LAK on r2SCAN geometries predicts that a Ga atom (bonded to 4 O at 1.81 to 1.85 Å) in gallium zinc oxide (amorphous, 5 Ga per 1 Zn) (pristine, quenched model 2) (remark: such values missed their lab check; a learned potential made the glass) has a NQCC C_Q for Ga-71 of 11.8 MHz.

r2SCAN meta-GGA gives a Ga atom (with a share of the trapped electrons; neighbours O at 1.83, 1.86 and 1.89 Å; nearest metal In at 2.70 Å; 4.4 Å from the defect) at interstitial H (charge -1; as a hydroxyl; nearest metals In at 2.6 Å, Ga at 2.6 Å, In at 2.6 Å, Ga at 2.9 Å and Ga at 3.3 Å) in amorphous In-Ga-Zn-O (In:Ga:Zn = 1:2:1) (remark: such values missed their lab check; a learned potential made the glass; metals trap two of the electrons, and in HSE06 such forms are almost never as stable as charge +1; includes a lasting rearrangement of the glass) a NQCC C_Q for Ga-71 of -9.0 MHz and an EFG asymmetry parameter η of 0.44.

r2SCAN with semicore states predicts that a Ga atom (bonded to 4 O at 1.82 to 1.87 Å) in amorphous InGaZnO4 (cooled at 3 K/ps) (defect-free, quenched sample 8) (remark: such values missed their lab check; a learned potential made the glass; the sign means little, as η is near 1) has a NQCC C_Q for Ga-71 of -15.3 MHz.

LAK on r2SCAN geometries predicts that a Ga atom (bonded to 6 O; 2.44 Å from the defect) at interstitial H (charge +1; as a hydroxyl; nearest metals Ga at 2.4 Å, In at 2.6 Å, Zn at 2.6 Å, Ga at 2.8 Å and In at 3.1 Å) in amorphous In-Ga-Zn-O (In:Ga:Zn = 3:2:1) (remark: such values missed their lab check; a learned potential made the glass) has a NQCC C_Q for Ga-71 of 6.7 MHz.

LAK on r2SCAN geometries predicts that a Ga atom (bonded to 4 O; 3.60 Å from the defect) at interstitial H (charge -1; as a hydroxyl; nearest metals Ga at 2.5 Å, Ga at 2.5 Å, Zn at 2.6 Å, Zn at 2.7 Å and Ga at 3.1 Å) in gallium zinc oxide (amorphous, 2 Ga per 1 Zn) (remark: such values missed their lab check; a learned potential made the glass; metals trap two of the electrons, and in HSE06 such forms are almost never as stable as charge +1; includes a lasting rearrangement of the glass; the sign means little, as η is near 1) has a NQCC C_Q for Ga-71 of -6.3 MHz.

HSE06 on r2SCAN geometries predicts that a Ga atom (bonded to 5 O at 1.90 to 2.00 Å) in indium gallium oxide (amorphous, 1 In per 2 Ga) (pristine, quenched model 2) (remark: such values missed their lab check; a learned potential made the glass; the sign means little, as η is near 1) has a NQCC C_Q for Ga-71 of -16.6 MHz.

r2SCAN meta-GGA gives a Ga atom (bonded to 4 O; 2.31 Å from the defect) at an O vacancy (charge +2; the missing O was bonded to 1 Ga and 3 Zn; nearest metals Zn at 1.8 Å, Zn at 2.3 Å, Zn at 2.3 Å, Ga at 2.3 Å and Ga at 3.2 Å) in amorphous In-Ga-Zn oxide (In:Ga:Zn = 1:1:4) (remark: such values missed their lab check; a learned potential made the glass; includes a lasting rearrangement of the glass) a NQCC C_Q for Ga-71 of 26.7 MHz and an EFG asymmetry parameter η of 0.59.

LAK on r2SCAN geometries gives a Ga atom (bonded to 4 O at 1.81 to 1.86 Å) in amorphous Ga-Zn oxide (Ga:Zn = 1:5) (defect-free, quenched sample 2) (remark: such values missed their lab check; a learned potential made the glass) a NQCC C_Q for Ga-71 of -12.2 MHz.

HSE06 on r2SCAN geometries gives a Ga atom (with a share of the trapped electrons; neighbours O at 1.88, 1.90 and 1.94 Å; nearest metal Ga at 2.51 Å; 1.44 Å from the defect) at an O vacancy (charge 0; the missing O was bonded to 1 In and 3 Ga; nearest metals Ga at 1.4 Å, Ga at 1.5 Å, Ga at 2.4 Å, In at 2.4 Å and Ga at 3.2 Å) in amorphous In-Ga-Zn-O (In:Ga:Zn = 1:3:2) (remark: such values missed their lab check; a learned potential made the glass) a NQCC C_Q for Ga-71 of 21.6 MHz and an EFG asymmetry parameter η of 0.06.

r2SCAN meta-GGA predicts that a Ga atom (bonded to 5 O; 2.55 Å from the defect) at interstitial H (charge -1; as a hydroxyl; nearest metals Ga at 2.4 Å, Ga at 2.6 Å, Ga at 2.7 Å, Ga at 2.8 Å and Ga at 2.9 Å) in amorphous Ga<sub>2</sub>O<sub>3</sub> (remark: such values missed their lab check; a learned potential made the glass; metals trap two of the electrons, and in HSE06 such forms are almost never as stable as charge +1; includes a lasting rearrangement of the glass) has a NQCC C_Q for Ga-71 of 5.8 MHz and an EFG asymmetry parameter η of 0.58.

r2SCAN meta-GGA predicts that a Ga atom (bonded to 4 O at 1.82 to 1.90 Å) in amorphous In-Ga-Zn-O (In:Ga:Zn = 2:1:1) (pristine, quenched model 5) (remark: such values missed their lab check; a learned potential made the glass) has a NQCC C_Q for Ga-71 of 19.8 MHz and an EFG asymmetry parameter η of 0.17.

LAK on r2SCAN geometries gives a Ga atom (bonded to 4 O; to 5 O without the defect; 2.72 Å from the defect) at an O vacancy (charge 0; the missing O was bonded to 1 In and 3 Ga; nearest metals In at 1.5 Å, Ga at 1.6 Å, Ga at 2.7 Å, Ga at 2.7 Å and Ga at 3.1 Å) in indium gallium oxide (amorphous, 1 In per 1 Ga) (remark: such values missed their lab check; a learned potential made the glass; includes a lasting rearrangement of the glass; the sign means little, as η is near 1) a NQCC C_Q for Ga-71 of 15.2 MHz.

r2SCAN with semicore states predicts that a Ga atom (bonded to 5 O at 1.81 to 2.30 Å) in amorphous In-Ga oxide (In:Ga = 1:5) (defect-free, quenched sample 1) (remark: such values missed their lab check; a learned potential made the glass) has a NQCC C_Q for Ga-71 of -29.3 MHz.

r2SCAN meta-GGA gives a Ga atom (bonded to 4 O; 3.91 Å from the defect) at interstitial H (charge -1; as H on metal; nearest metals In at 1.8 Å, In at 1.9 Å, Ga at 3.1 Å, In at 3.2 Å and In at 3.4 Å) in amorphous In-Ga oxide (In:Ga = 3:1) (remark: such values missed their lab check; a learned potential made the glass; usually not the lowest form at this charge; includes a lasting rearrangement of the glass) a NQCC C_Q for Ga-71 of 17.7 MHz and an EFG asymmetry parameter η of 0.53.

LAK on r2SCAN geometries gives a Ga atom (with a share of the trapped electrons; neighbours O at 1.87, 1.92 and 1.92 Å; nearest metal Zn at 2.56 Å; 1.68 Å from the defect) at an O vacancy (charge 0; the missing O was bonded to 1 In, 1 Ga and 2 Zn; nearest metals Ga at 1.7 Å, Zn at 1.7 Å, Zn at 1.9 Å, In at 2.8 Å and Ga at 3.5 Å) in amorphous In-Ga-Zn-O (In:Ga:Zn = 1:3:6) (remark: such values missed their lab check; a learned potential made the glass; the sign means little, as η is near 1) a NQCC C_Q for Ga-71 of -19.0 MHz and an EFG asymmetry parameter η of 0.97.

HSE06 on r2SCAN geometries gives a Ga atom (bonded to 4 O; 3.30 Å from the defect) at interstitial H (charge -1; as a hydroxyl; nearest metals In at 2.6 Å, In at 2.6 Å, In at 2.8 Å, Zn at 3.1 Å and In at 3.2 Å) in amorphous In-Ga-Zn-O (In:Ga:Zn = 2:2:1) (remark: such values missed their lab check; a learned potential made the glass; metals trap two of the electrons, and in HSE06 such forms are almost never as stable as charge +1; includes a lasting rearrangement of the glass) a NQCC C_Q for Ga-71 of -19.0 MHz.

r2SCAN meta-GGA gives a Ga atom (bonded to 4 O; 3.75 Å from the defect) at interstitial H (charge -1; as H on metal; nearest metals Zn at 1.7 Å, In at 1.9 Å, Zn at 3.2 Å, Ga at 3.3 Å and Ga at 3.3 Å) in amorphous In-Ga-Zn-O (In:Ga:Zn = 1:1:2) (remark: such values missed their lab check; a learned potential made the glass; usually not the lowest form at this charge) a NQCC C_Q for Ga-71 of 13.2 MHz and an EFG asymmetry parameter η of 0.87.

r2SCAN meta-GGA gives a Ga atom (bonded to 5 O at 1.89 to 2.03 Å) in amorphous In-Ga-Zn oxide (In:Ga:Zn = 2:3:1) (defect-free, quenched sample 2) (remark: such values missed their lab check; a learned potential made the glass; the sign means little, as η is near 1) a NQCC C_Q for Ga-71 of 13.2 MHz and an EFG asymmetry parameter η of 0.97.

HSE06 on r2SCAN geometries predicts that a Ga atom (bonded to 4 O; 3.48 Å from the defect) at an O vacancy holding two H (charge +2; as one H on metal and a hydroxyl; the missing O was bonded to 1 In, 1 Ga and 2 Zn; nearest metals Zn at 1.7 Å, Ga at 2.0 Å, Zn at 2.1 Å, In at 3.0 Å and Ga at 3.4 Å) in amorphous In-Ga-Zn-O (In:Ga:Zn = 3:1:2) (remark: such values missed their lab check; a learned potential made the glass; includes a lasting rearrangement of the glass) has a NQCC C_Q for Ga-71 of 23.9 MHz.

LAK on r2SCAN geometries predicts that a Ga atom (bonded to 4 O; 3.76 Å from the defect) at interstitial H (charge -1; as H on metal; nearest metals Zn at 1.7 Å, Zn at 1.9 Å, Ga at 2.4 Å, Ga at 3.2 Å and Zn at 3.3 Å) in gallium zinc oxide (amorphous, 1 Ga per 1 Zn) (remark: such values missed their lab check; a learned potential made the glass; usually not the lowest form at this charge; the sign means little, as η is near 1) has a NQCC C_Q for Ga-71 of 13.4 MHz.

LAK on r2SCAN geometries gives a Ga atom (bonded to 4 O; 2.52 Å from the defect) at interstitial H (charge -1; as H on metal; nearest metals Zn at 1.7 Å, In at 2.0 Å, Ga at 2.5 Å, Zn at 3.0 Å and In at 3.1 Å) in amorphous In-Ga-Zn-O (In:Ga:Zn = 4:2:3) (remark: such values missed their lab check; a learned potential made the glass; usually not the lowest form at this charge; includes a lasting rearrangement of the glass) a NQCC C_Q for Ga-71 of -8.3 MHz.

LAK on r2SCAN geometries gives a Ga atom (bonded to 4 O; 3.95 Å from the defect) at interstitial H (charge +1; as a hydroxyl; nearest metals Ga at 2.4 Å, Zn at 2.5 Å, Zn at 2.5 Å, Zn at 2.6 Å and Zn at 2.8 Å) in gallium zinc oxide (amorphous, 1 Ga per 2 Zn) (remark: such values missed their lab check; a learned potential made the glass; includes a lasting rearrangement of the glass) a NQCC C_Q for Ga-71 of 25.2 MHz.